Formula & Space group & Method & Remark & Energy of mixing from HfTaPtS6 and TiTaPtS6 in the Cm structure [meV/atom] \\
\hline
HfTiTa2Pt2S12 & P1 & LDA & doubtful: it includes the strain energy of another functional's geometry & -4.186 \\